Calculated properties

r²SCAN+D3(BJ) predicts that SbInSe2Te in Cm has a mean distance from the In site to its 5 nearest neighbours of 2.827 Å.